DFT results

r2SCAN+rVV10 predicts that triclinic C12H17PS [P1, #1] has an effective electron mass at 4° to the c direction of 6.6 m₀, an electron effective mass at 2° from the normal to the bc plane of 14 m₀ and an electron effective mass at 6° from the normal to the ac plane of 43 m₀.

r2SCAN predicts that monoclinic La2OSe2 [P2_1/c, #14] has an electron effective mass m_e* along the b direction of 1.6 m₀, an electron effective mass m_e* along the c direction of 1.9 m₀ and a conduction-band effective mass along the bc-plane normal of 31 m₀.

r2SCAN predicts that CsKAu2 [Amm2] has an electron effective mass m_e* along the c direction of 0.23 m₀, an electron m* (∥ a) of 0.25 m₀ and an electron effective mass m_e* along the b direction of 0.44 m₀.

r2SCAN gives Ba3AlF9 [Pnma] an electron effective mass m_e* along the b direction of 0.48 m₀, an electron effective mass m_e* along the c direction of 0.49 m₀ and an electron m* (∥ a) of 0.54 m₀.

r2SCAN+U gives huntite-type CeFe3(BO3)4 a m_e* in the ab plane of 36 m₀.

r2SCAN+rVV10 predicts that monoclinic Cs2RbGe2Br7 [C2/m, #12] has an electron m* (∥ a) of 0.19 m₀, an electron effective mass m_e* along the b direction of 0.20 m₀ and an out-of-plane (⊥ ab) electron effective mass m* of 11 m₀.

r2SCAN predicts that monoclinic Hg6Ge2O7 [C2/m, #12] has an electron effective mass m_e* along the b direction of 0.93 m₀, an electron effective mass in a direction tilted 27 degrees from the perpendicular to the ab plane of 1.2 m₀ and a m_e* (5° from [10−1]) of 1.9 m₀.

r2SCAN+U predicts that monoclinic K3UO4 (potassium uranium oxide) [P2/c, #13] has an effective electron mass at 2° to the c direction of 5.4 m₀.